DFT results

Calculations on Y2VNi9 in P4/mmm, no. 123 with r2SCAN meta-GGA yield a unscreened plasma energy of free electrons of 2.70 eV, a least unscreened plasma energy over polarisations of 2.53 eV, a lowest plasmon of 14.46 eV, a sunlight absorbed by an opaque piece of 39 %, a daylight through a 10 nm film of 12 % and a width of hyperbolic range of 0.00 eV. Calculations on YSb2 in C2/m, no. 12 with r2SCAN+rVV10 yield a unscreened plasma energy of free electrons of 4.32 eV, a least unscreened plasma energy over polarisations of 1.65 eV, a lowest plasmon of 15.29 eV, a sunlight absorbed by an opaque piece of 45 %, a daylight through a 10 nm film of 35 % and a width of hyperbolic range of 0.38 eV. With r2SCAN meta-GGA, we obtain for CoIr3 in P4/mmm, no. 123 a unscreened plasma energy of free electrons of 7.44 eV, a least unscreened plasma energy over polarisations of 6.60 eV, a plasmonic quality −ε1/ε2 at 633 nm of 0.63, a sunlight absorbed by an opaque piece of 23 %, a daylight through a 10 nm film of 10 % and a width of hyperbolic range of 0.00 eV. With r2SCAN meta-GGA, we obtain for Ti3Fe2Co in P4/mmm a unscreened plasma energy of free electrons of 4.44 eV, a lowest plasmon of 15.85 eV, a sunlight absorbed by an opaque piece of 45 %, a daylight through a 10 nm film of 18 %, a width of hyperbolic range of 0.00 eV and a mean interband ε2 from 800 to 2500 nm of 21. With r2SCAN meta-GGA, we obtain for Y6C2AsS3 in C2/m, no. 12 a unscreened plasma energy of free electrons of 3.22 eV, a least unscreened plasma energy over polarisations of 2.89 eV, a lowest plasmon of 1.09 eV, a width of clear window above plasmon of 0.27 eV, a sunlight absorbed by an opaque piece of 68 % and a daylight through a 10 nm film of 53 %. Calculations on SrAmVO4 in I4mm, no. 107 with r2SCAN+U yield a unscreened plasma energy of free electrons of 1.34 eV, a least unscreened plasma energy over polarisations of 0.30 eV, a lowest plasmon of 1.65 eV, a width of clear window above plasmon of 1.53 eV, a sunlight absorbed by an opaque piece of 74 % and a daylight through a 10 nm film of 96 %. With r2SCAN meta-GGA, we obtain for Co2PdPt3 in P4/mmm, no. 123 a unscreened plasma energy of free electrons of 6.69 eV, a least unscreened plasma energy over polarisations of 5.23 eV, a plasmonic quality −ε1/ε2 at 633 nm of 0.61, a sunlight absorbed by an opaque piece of 27 %, a daylight through a 10 nm film of 17 % and a width of hyperbolic range of 0.00 eV. With r2SCAN meta-GGA, we obtain for VPd5Pt6 in Cmmm, no. 65 a unscreened plasma energy of free electrons of 4.70 eV, a least unscreened plasma energy over polarisations of 4.18 eV, a plasmonic quality −ε1/ε2 at 633 nm of 0.88, a sunlight absorbed by an opaque piece of 23 %, a daylight through a 10 nm film of 14 % and a width of hyperbolic range of 0.00 eV. Calculations on La2Pt4AgAs3 in P-4m2, no. 115 with r2SCAN meta-GGA yield a unscreened plasma energy of free electrons of 3.51 eV, a least unscreened plasma energy over polarisations of 2.33 eV, a lowest plasmon of 13.09 eV, a sunlight absorbed by an opaque piece of 50 %, a daylight through a 10 nm film of 28 % and a width of hyperbolic range of 0.00 eV. Calculations on ScMgPd in Cmcm, no. 63 with r2SCAN meta-GGA yield a unscreened plasma energy of free electrons of 4.54 eV, a least unscreened plasma energy over polarisations of 4.06 eV, a lowest plasmon of 11.99 eV, a plasmonic quality −ε1/ε2 at 633 nm of 0.37, a sunlight absorbed by an opaque piece of 39 % and a daylight through a 10 nm film of 38 %. With r2SCAN meta-GGA, we obtain for Cu2Zn4Al in Cmmm, no. 65 a unscreened plasma energy of free electrons of 6.86 eV, a least unscreened plasma energy over polarisations of 6.42 eV, a lowest plasmon of 14.06 eV, a plasmonic quality −ε1/ε2 at 633 nm of 0.59, a sunlight absorbed by an opaque piece of 26 % and a daylight through a 10 nm film of 12 %. Calculations on Sr2IrAuAl4 in Amm2, no. 38 with r2SCAN meta-GGA yield a unscreened plasma energy of free electrons of 3.79 eV, a least unscreened plasma energy over polarisations of 3.03 eV, a lowest plasmon of 13.31 eV, a plasmonic quality −ε1/ε2 at 633 nm of 0.46, a sunlight absorbed by an opaque piece of 43 % and a daylight through a 10 nm film of 42 %. With r2SCAN+rVV10, we obtain for Sr6Bi3O2 in I4/mmm, no. 139 a unscreened plasma energy of free electrons of 1.95 eV, a least unscreened plasma energy over polarisations of 1.19 eV, a lowest plasmon of 1.22 eV, a width of clear window above plasmon of 0.96 eV, a sunlight absorbed by an opaque piece of 74 % and a daylight through a 10 nm film of 77 %. With r2SCAN meta-GGA, we obtain for BaPd2SnP in P4/nmm, no. 129 a unscreened plasma energy of free electrons of 4.60 eV, a least unscreened plasma energy over polarisations of 3.74 eV, a lowest plasmon of 2.63 eV, a width of clear window above plasmon of 0.00 eV, a plasmonic quality −ε1/ε2 at 633 nm of 0.69 and a sunlight absorbed by an opaque piece of 41 %. Calculations on β-LiAl in Fd-3m with r2SCAN meta-GGA yield a unscreened plasma energy of free electrons of 2.61 eV, a lowest plasmon of 13.57 eV, a sunlight absorbed by an opaque piece of 40 %, a daylight through a 10 nm film of 9 % and a mean interband ε2 from 800 to 2500 nm of 9.2. Calculations on Mg5IrPd4 in P4/mmm, no. 123 with r2SCAN meta-GGA yield a unscreened plasma energy of free electrons of 5.49 eV, a least unscreened plasma energy over polarisations of 5.05 eV, a lowest plasmon of 15.18 eV, a plasmonic quality −ε1/ε2 at 633 nm of 0.91, a sunlight absorbed by an opaque piece of 30 % and a daylight through a 10 nm film of 36 %. Calculations on Sc3PdIn3Ge2 in P-62m, no. 189 with r2SCAN meta-GGA yield a unscreened plasma energy of free electrons of 3.04 eV, a least unscreened plasma energy over polarisations of 2.49 eV, a lowest plasmon of 13.88 eV, a sunlight absorbed by an opaque piece of 47 %, a daylight through a 10 nm film of 20 % and a width of hyperbolic range of 0.00 eV. With r2SCAN meta-GGA, we obtain for Sc3Ir2Si4 in C2/m, no. 12 a unscreened plasma energy of free electrons of 2.90 eV, a least unscreened plasma energy over polarisations of 2.02 eV, a lowest plasmon of 18.35 eV, a sunlight absorbed by an opaque piece of 48 %, a daylight through a 10 nm film of 26 % and a width of hyperbolic range of 0.00 eV. With r2SCAN meta-GGA, we obtain for Y2CoCuAl4 in Amm2, no. 38 a unscreened plasma energy of free electrons of 3.57 eV, a least unscreened plasma energy over polarisations of 2.49 eV, a lowest plasmon of 14.74 eV, a sunlight absorbed by an opaque piece of 44 %, a daylight through a 10 nm film of 23 % and a width of hyperbolic range of 0.00 eV. With r2SCAN meta-GGA, we obtain for Ca2Ag2Sn in C2/c a unscreened plasma energy of free electrons of 2.19 eV, a least unscreened plasma energy over polarisations of 1.87 eV, a lowest plasmon of 10.59 eV, a plasmonic quality −ε1/ε2 at 633 nm of 0.37, a sunlight absorbed by an opaque piece of 39 % and a daylight through a 10 nm film of 27 %. With r2SCAN meta-GGA, we obtain for TaVMo in P4/nmm a unscreened plasma energy of free electrons of 6.22 eV, a least unscreened plasma energy over polarisations of 4.68 eV, a lowest plasmon of 14.75 eV, a plasmonic quality −ε1/ε2 at 633 nm of 0.03, a sunlight absorbed by an opaque piece of 35 % and a daylight through a 10 nm film of 17 %. Calculations on La3Pd8Au in R3m, no. 160 with r2SCAN meta-GGA yield a unscreened plasma energy of free electrons of 1.97 eV, a least unscreened plasma energy over polarisations of 1.72 eV, a lowest plasmon of 9.84 eV, a sunlight absorbed by an opaque piece of 45 %, a daylight through a 10 nm film of 21 % and a width of hyperbolic range of 0.00 eV. Calculations on Ca2LaAu2 in P4/mbm, no. 127 with r2SCAN meta-GGA yield a unscreened plasma energy of free electrons of 2.86 eV, a least unscreened plasma energy over polarisations of 2.56 eV, a lowest plasmon of 3.70 eV, a width of clear window above plasmon of 0.00 eV, a plasmonic quality −ε1/ε2 at 633 nm of 0.44 and a sunlight absorbed by an opaque piece of 38 %. Calculations on La2ScCu2 in P4/mbm with r2SCAN meta-GGA yield a unscreened plasma energy of free electrons of 2.90 eV, a lowest plasmon of 11.53 eV, a plasmonic quality −ε1/ε2 at 633 nm of 0.69, a sunlight absorbed by an opaque piece of 36 %, a daylight through a 10 nm film of 40 % and a width of hyperbolic range of 0.00 eV. With r2SCAN meta-GGA, we obtain for Nb3V8Al in P3m1, no. 156 a unscreened plasma energy of free electrons of 2.69 eV, a least unscreened plasma energy over polarisations of 1.55 eV, a lowest plasmon of 19.74 eV, a plasmonic quality −ε1/ε2 at 633 nm of 0.01, a sunlight absorbed by an opaque piece of 36 % and a daylight through a 10 nm film of 14 %. Calculations on ScCu6Zn6 in Immm, no. 71 with r2SCAN meta-GGA yield a unscreened plasma energy of free electrons of 4.88 eV, a least unscreened plasma energy over polarisations of 4.59 eV, a lowest plasmon of 12.94 eV, a plasmonic quality −ε1/ε2 at 633 nm of 1.2, a sunlight absorbed by an opaque piece of 25 % and a daylight through a 10 nm film of 33 %. With r2SCAN meta-GGA, we obtain for BaNi2Zn9 in I41/amd, no. 141 a unscreened plasma energy of free electrons of 3.21 eV, a least unscreened plasma energy over polarisations of 3.11 eV, a lowest plasmon of 11.79 eV, a plasmonic quality −ε1/ε2 at 633 nm of 0.23, a sunlight absorbed by an opaque piece of 34 % and a daylight through a 10 nm film of 20 %. Calculations on Sc2Zn3Ga4 in Cmce, no. 64 with r2SCAN meta-GGA yield a unscreened plasma energy of free electrons of 4.02 eV, a least unscreened plasma energy over polarisations of 3.52 eV, a lowest plasmon of 14.13 eV, a plasmonic quality −ε1/ε2 at 633 nm of 0.21, a sunlight absorbed by an opaque piece of 36 % and a daylight through a 10 nm film of 18 %. With r2SCAN meta-GGA, we obtain for CrNi2Pt in I-4m2, no. 119 a unscreened plasma energy of free electrons of 3.93 eV, a least unscreened plasma energy over polarisations of 3.30 eV, a plasmonic quality −ε1/ε2 at 633 nm of 0.11, a sunlight absorbed by an opaque piece of 32 %, a daylight through a 10 nm film of 14 % and a width of hyperbolic range of 0.00 eV. Calculations on NdPt2Si2 in P4/nmm, no. 129 with r2SCAN meta-GGA yield a unscreened plasma energy of free electrons of 4.91 eV, a least unscreened plasma energy over polarisations of 3.34 eV, a lowest plasmon of 18.02 eV, a plasmonic quality −ε1/ε2 at 633 nm of 0.15, a sunlight absorbed by an opaque piece of 44 % and a daylight through a 10 nm film of 39 %. With r2SCAN meta-GGA, we obtain for Ti3NiAl3Si2 in P-62m, no. 189 a unscreened plasma energy of free electrons of 2.84 eV, a least unscreened plasma energy over polarisations of 2.46 eV, a lowest plasmon of 17.76 eV, a sunlight absorbed by an opaque piece of 46 %, a daylight through a 10 nm film of 25 % and a width of hyperbolic range of 0.00 eV. Calculations on Y2Ir2Zn in C2/c, no. 15 with r2SCAN meta-GGA yield a unscreened plasma energy of free electrons of 2.46 eV, a least unscreened plasma energy over polarisations of 2.26 eV, a lowest plasmon of 12.64 eV, a sunlight absorbed by an opaque piece of 47 %, a daylight through a 10 nm film of 26 % and a width of hyperbolic range of 0.00 eV.